First-principles data

Q: What does r2SCAN give for TaZr3Si4C8 in P1?
A: The DOS within ~0.4 eV of E_F is 0.183 states/eV per atom.

Task: estimate the PBEsol result for indium monoantimonide (InSb) in Cmcm (+1% biaxial strain in (010), no Poisson relaxation).
Answer: DOS within ~0.4 eV of E_F 0.387 states/eV per atom, total energy per atom referenced to zero strain 1.866 meV/atom and direction-averaged in-plane stress σ_ip (positive for tension) 1.099 GPa

Q: What does rSCAN give for PdCo3Fe4B4 in Amm2?
A: The DOS within ~0.4 eV of E_F is 0.519 states/eV per atom, the spin polarization around the Fermi energy is -51.67 % and the maximum spin magnetic moment on a single atom is 2.589 μB.

Task: estimate the r2SCAN result for Ni2CoWMoSi4 in C2 (C2 configuration, 100% heteroatomic pairs).
Answer: DOS within ~0.4 eV of E_F 0.455 states/eV per atom and energy relative to the ordered Cm structure -0.788 meV/atom

Task: estimate the HISS result for Ni2CoRuSi8 in R-3m.
Answer: DOS within ~0.4 eV of E_F 0.197 states/eV per atom

Task: estimate the HSE06 result for TiNbW2Al12 in Pmmm (+0.5% uniaxial strain along [100]).
Answer: DOS within ~0.4 eV of E_F 0.246 states/eV per atom

Task: estimate the rev-vdW-DF2 result for V2Ti2SSe7 in P3m1.
Answer: DOS within ~0.4 eV of E_F 0.485 states/eV per atom, spin polarization around the Fermi energy -15.38 % and maximum spin magnetic moment on a single atom 0.913 μB

Task: estimate the PBEsol result for MoVP2 in P3m1.
Answer: DOS within ~0.4 eV of E_F 0.500 states/eV per atom, highest Γ-point phonon frequency of the simulation cell 455.7 cm^-1 and energy relative to the ordered P63/mmc structure 44.79 meV/atom

Q: What does PBEsol give for ordered Ni3Si0.5Ge0.5 in R-3m?
A: The DOS within ~0.4 eV of E_F is 0.655 states/eV per atom.

Task: estimate the LDA result for Sn2C13Si in P3m1.
Answer: DOS within ~0.4 eV of E_F 0.143 states/eV per atom

Task: estimate the r2SCAN result for Au2ZnRh2Y3 in Ama2.
Answer: DOS within ~0.4 eV of E_F 0.558 states/eV per atom

Q: What does MS-B86bl give for Al6Ir3Co3Ta4 in Fmm2 (Fmm2 configuration, 75% heteroatomic pairs)?
A: The DOS within ~0.4 eV of E_F is 0.672 states/eV per atom, the spin polarization around the Fermi energy is -7.41 % and the maximum spin magnetic moment on a single atom is 1.570 μB.

Q: What does r2SCAN+rVV10 give for WPo3Se8 in R-3m (remark: doubtful: the average over energy may be far from the value at the Fermi level itself, and can even change the other way)?
A: The DOS within ~0.4 eV of E_F is 0.357 states/eV per atom.

Task: estimate the BLYP result for Al6Ta5 in Cmmm.
Answer: DOS within ~0.4 eV of E_F 0.510 states/eV per atom

Task: estimate the OFR2 result for Fe4V3TiTa4 in P2/m.
Answer: DOS within ~0.4 eV of E_F 1.089 states/eV per atom

Task: estimate the r2SCAN result for NbZrC in P-3m1 (pressure: 2.5 GPa).
Answer: DOS within ~0.4 eV of E_F 0.645 states/eV per atom